Calculated properties

According to r2SCAN, Sr₂Pt₅Cu₅ intermetallic (Pmmm) has a density of states at the Fermi energy including spin-orbit interaction of 0.37 per eV per atom.
According to r2SCAN, YPdAs (P63/mmc) has a Fermi-level DOS projected onto Y 4d orbitals (per eV per Y atom) of 0.52, a Fermi-level DOS projected onto Pd 4d orbitals (per eV per Pd atom) of 0.056, a Fermi-level DOS projected onto As 4s orbitals (per eV per As atom) of 0.008 and a Fermi-level DOS projected onto As 4p orbitals (per eV per As atom) of 0.069.
At the r2SCAN level, Y₅Pd₂Al₄ intermetallic (Pbam) shows a formation enthalpy of -0.66 eV/atom.
According to r2SCAN+rVV10 shifted to the HSE06 gap, As₄BrNaO₆ (Pnma) has a refractive index along the a axis at 589 nm of 1.95, a n (E ∥ b, λ = 589 nm) of 2.12 and a refractive index for 589 nm light polarised parallel to the c-axis of 2.06.
According to r2SCAN, strontium zinc gallium germanide (Sr₂ZnGa₄Ge₃) (P-4m2) has a width of the hyperbolic region of 0.26 eV and an interband ε2 averaged over 800–2500 nm of 31.
According to r2SCAN+rVV10, BiNi2Te3 (P-3m1) has a Bi 6s electron count per atom (filled states) of 1.9, a barycentre of the filled part of the Bi 6s band referenced to the Fermi energy of -11.05 eV, a Bi 6p electron count per atom (filled states) of 3.1, a barycentre of the filled part of the Bi 6p band referenced to the Fermi energy of -3.13 eV, a Ni 3d electron count per atom (filled states) of 8.9 and a barycentre of the filled part of the Ni 3d band referenced to the Fermi energy of -2.43 eV.
At the r2SCAN+rVV10 level, Cl₅SbTl₂ (C2) shows a formation enthalpy of -1.11 eV/atom.
At the r2SCAN level, CrRu₆Al₅ intermetallic (Cmmm) shows a real part of the relative permittivity at 633 nm of -5.2 and an imaginary permittivity ε″ at 633 nm of 27.